{"compound": "MnCo2", "space_group": "P-3m1", "method": "PET-OMat-S (machine-learned potential)", "E_form [eV atom⁻¹]": 0.1}
{"compound": "AgGaSeS", "space_group": "I212121", "method": "SevenNet-l3i5+D3(BJ) (machine-learned potential)", "E_form [eV atom⁻¹]": -0.5}
{"compound": "Hf2ZrCN2", "space_group": "P-3m1", "method": "MACE-MPA-0 (machine-learned potential)", "E_form [eV atom⁻¹]": -1.6}
{"compound": "VHf2Se6", "system": "freestanding sheet", "method": "GGA-PBE", "E_form [eV atom⁻¹]": -1.1}
{"compound": "ScLa3", "space_group": "Pm-3m, #221", "method": "DFT-LDA", "E_form [eV atom⁻¹]": 0.0}
{"compound": "ordered Hg0.8Zn0.2Te", "space_group": "I-4m2, #119", "method": "GGA-PBE", "E_form [eV atom⁻¹]": -0.2}
{"compound": "SnZn2SiN4", "space_group": "Pc, #7", "method": "DFT-LDA", "remark": "doubtful: it includes the strain energy of another functional's geometry", "E_form [eV atom⁻¹]": -0.6}
{"compound": "SnSi3", "space_group": "P3m1", "method": "r2SCAN meta-GGA", "remark": "doubtful: it includes the strain energy of another functional's geometry", "E_form [eV atom⁻¹]": 0.2}
{"compound": "Hf3Zr2S9Se", "space_group": "Cm", "method": "r2SCAN+D3(BJ)", "E_form [eV atom⁻¹]": -1.9}
{"compound": "chalcopyrite ZnSiAs2", "space_group": "I-42d, #122", "method": "GGA-PBE", "E_form [eV atom⁻¹]": -0.2, "lab value": "formation enthalpy = -92.9 kJ/mol, or -0.241 eV/atom"}
{"compound": "NbTa5N6", "space_group": "P-62m, #189", "method": "PET-OMat-S (machine-learned potential)", "E_form [eV atom⁻¹]": -1.2}
{"compound": "V6As5P", "space_group": "P-62m, #189", "method": "LAK", "remark": "doubtful: it includes the strain energy of another functional's geometry", "E_form [eV atom⁻¹]": -0.5}
{"compound": "ordered MgS0.5Se0.5", "space_group": "P4/mmm, #123", "method": "SevenNet-l3i5 (machine-learned potential)", "E_form [eV atom⁻¹]": -1.3}
{"compound": "SnNbS4", "space_group": "P2/m, #10", "system": "freestanding sheet, 1-layer slab", "method": "r2SCAN+D3(BJ)-ATM", "E_form [eV atom⁻¹]": -0.8}
{"compound": "Zr3SrBa2O9", "space_group": "P-3m1, #164", "method": "MACE-MPA-0 (machine-learned potential)", "E_form [eV atom⁻¹]": -3.4}
{"compound": "SiSn", "space_group": "P63mc", "method": "GGA-PBEsol", "E_form [eV atom⁻¹]": 0.2}